DFT results

KH3Se2O6 (Pbcn, orthorhombic) by PBE0 => ΔEf -1.05 eV per atom [experimental value: formation enthalpy = -1329.1 kJ/mol, or -1.1479 eV/atom (polycrystal, 298.15 K, solution calorimetry)]
1T-ZrS2 (P-3m1, trigonal) by r2SCANh => volume 24.0 Å^3/atom